Task: estimate the HSE06 on r2SCAN geometries result for an O atom (bonded to 3 Ga and 1 Zn; 3.27 Å from the defect) at interstitial H (charge -1; as H on metal; nearest metals Ga at 1.6 Å, Zn at 2.5 Å, Ga at 2.7 Å, In at 2.9 Å and In at 3.3 Å) in amorphous In-Ga-Zn oxide (In:Ga:Zn = 1:4:1) (remark: such values missed their lab check; a learned potential made the glass; usually not the lowest form at this charge; the sign means little, as η is near 1).
Answer: nuclear quadrupole coupling constant C_Q of ¹⁷O -2.47 MHz

Task: estimate the DD-PBE0 result for Cl on O's site in amorphous InGaZnO4 (cooled at 270 K/ps) (at an O site originally bonded to Ga at 1.83 Å, Zn at 2.02 Å, In at 2.14 Å, In at 2.21 Å) (remark: a learned potential made the glass; not checked against measurements; one site in one model; includes a lasting rearrangement of the glass).
Answer: transition level ε(+/−) measured down from the CBM 0.03 eV

Task: estimate the optB88-vdW//rev-vdW-DF2 result for CCHCHC on Mo(321) (remark: the same calculation in rev-vdW-DF2 missed its lab check).
Answer: energy of formation from CH4(g) and H2(g) 3.04 eV

Q: What does r2SCAN+rVV10 give for the α-Al2O3(0001)-supported Ru_6 cluster (bare support) (lowest total energy among the structures sampled, no cluster-surface reaction) (remark: this method missed its lab check; the flat form isn't level)?
A: The per-atom dissociation energy of the supported cluster into isolated adatoms is 2.37 eV, the binding energy of one atom to the rest of the adsorbed cluster, relative to an isolated adatom (positive if bound) is 3.29 eV, the ΔE per atom relative to bulk metal is 2.45 eV, the per-atom atomization energy of the supported cluster, to free atoms and the bare surface is 4.22 eV, the fragmentation energy into adsorbed clusters of 4 and 2 atoms is 3.58 eV and the fragmentation energy into adsorbed clusters of 3 and 3 atoms is 4.01 eV.

Q: What does DFT (PBEsol) give for P hopping between interstitial positions in low quartz (SiO2) (path: the lowest for long-range travel along one line, charge -1) (remark: a rival form or path lies close; not checked against measurements)?
A: The migration volume (positive if pressure raises the barrier) is -20.5 Å3, the rate of change of the diffusion barrier with equibiaxial tensile strain in the (001) plane is 85 meV/%, the smallest signed change in migration barrier per unit tensile strain over all orientations, uniaxial stress along [100] is 26 meV/% and the max. dE_m/dε over orientations (uniaxial stress ∥ [100], tensile ε > 0) is 51 meV/%.

Q: What does harmonic transition-state theory on r2SCAN+rVV10//rev-vdW-DF2 give for SiH2I2* → SiH2I* + I* on Cu(111) (remark: the same calculation in rev-vdW-DF2 missed its lab check on barriers; an adsorbate has partly split; it probably has a faster way to split)?
A: The log10 of the rate constant of the forward reaction in s⁻¹ at 200 °C is 11.9, the log10 of the rate constant of the forward reaction in s⁻¹ at 300 °C is 12.0 and the log10 of the rate constant of the forward reaction in s⁻¹ at 400 °C is 12.0.

Task: estimate the ωB97X-D3(BJ) result for gaseous ZnCl(OH)⁺ (doublet, cation of: chloro(hydroxo)zinc).
Answer: ZPVE 0.326 eV

Q: What does PBE0-D3(BJ)/SMD//B3LYP-D4 give for the aqueous SiF3-OSiH3 + H2F3⁻ reaction (Si–O cleavage, SiO2 cluster model) (3 extra explicit H2O, [etchant] = 1 M, associative pathway) (remark: this method missed its lab check)?
A: The ΔG(TS4) vs. separated reactants (Si–O cleavage, 25 °C) is -6.4 kJ/mol and the free energy of the product complex with respect to the isolated reactants at 25 °C is -26.8 kJ/mol.

Task: estimate the r2SCAN+rVV10 result for monoclinic (P21/c) Hf0.5Zr0.5O2 with Ba on 3.12% of the cation sites and compensating vacancies on 1.56% of the O sites (clamped to the polar phase's (001) plane at 0% biaxial strain, in its own lowest orientation, one quasi-random Zr16Hf15BaO63 cell).
Answer: O effective coordination number 3.3 and average length of bonds to O 2.132 angstrom

Task: estimate the HSE06 on r2SCAN+rVV10 geometries result for tetragonal (P42/nmc) ZrO2 with Y on 6.25% of the cation sites and compensating vacancies on 1.56% of the O sites (stress-free, one quasi-random Zr30Y2O63 cell) (remark: not checked against measurements).
Answer: shift of the highest occupied level from its position in the polar Pca2_1 phase, using anion alignment -0.14 eV and lowest unoccupied level relative to that of the polar Pca21 phase, aligned at the anions 0.68 eV

Task: estimate the B2GP-PLYP-D3(BJ)//ωB97X-D3(BJ) result for gaseous SnMe2Et (name: ethyldimethyltin) (remark: not checked against measurements).
Answer: IE_v 7.07 eV, adiabatic ionisation energy 6.22 eV, EA_vert 0.92 eV, adiabatic EA 1.58 eV and E(neutral) − E(anion) at the anion's equilibrium geometry 1.97 eV

Q: What does r2SCAN+rVV10 give for polar orthorhombic (Pca21) Hf0.5Zr0.5O2 with Dy on 12.5% of the cation sites and compensating vacancies on 3.12% of the O sites (stress-free, one quasi-random Hf14Zr14Dy4O62 cell, single domain, axis 1 the long one and 3 along the polarization as counted from fluorite) (remark: not checked against measurements)?
A: The piezoelectric stress coefficient e31 is -0.01 C/m2, the piezoelectric stress coefficient e32 is -1.15 C/m2, the piezoelectric stress coefficient e15 is 0.23 C/m2 and the piezoelectric stress coefficient e24 is 0.74 C/m2.

Task: estimate the r2SCAN on r2SCAN+rVV10 geometries result for a surface Ni atom (bonded to 5 Si, and to Zr of the adsorbate; 1.3 Å below the adsorbate-free surface's top heavy atom) beside intact adsorbed ZrCl4 on bare NiSi (010) substrate (Pnma axes, b < a, c) (at a coverage of 0.89/nm²) (remark: the thin slab distorts; the surface is metastable, as it has a lower form; a bond of the surface opens).
Answer: Ni Bader charge (ground state) -0.54 e and final-state Bader charge of Ni, including the core-hole charge -0.15 e

Q: What does rev-vdW-DF2//r2SCAN+rVV10 give for the etch reaction Co(s) + H(Me2amd)(g) → Co(Me2amd)(g) + 0.5 H2(g) (Me2amd = N,N'-dimethylacetamidinate) of Co bulk crystal (space group P63/mmc) (remark: only r2SCAN+rVV10 has a lab check's verdict)?
A: The total reaction energy per atom removed is 3.91 eV.

Q: What does r2SCAN+rVV10//rev-vdW-DF2 give for C2H5* → C2H4* + H* on Al-terminated θ-CuAl2(001) with 10.9 N/nm² preadsorbed (1.46 nm² surface supercell) (remark: the same calculation in rev-vdW-DF2 missed its lab check on clean surfaces' barriers; the surface itself rearranges; may include a further rebuilding of the surface)?
A: The ETS − EIS, with the adsorbed reactant as initial state is 1.60 eV, the Ea of the reverse step, with the products adsorbed apart as the reference is 0.42 eV and the change in apparent activation energy relative to the clean surface, both measured from the gas phase is 0.49 eV.

Task: estimate the r2SCAN meta-GGA result for wurtzite Al0.67Sc0.33N doped with Mg on 6.25% of cation sites and charge-compensated by vacancies on 2.08% of the N sites (fully relaxed, single Al29Sc16Mg3N47 SQS) (remark: not checked against measurements).
Answer: a-axis lattice constant 3.291 angstrom and unit-cell dimension along the c axis 5.002 angstrom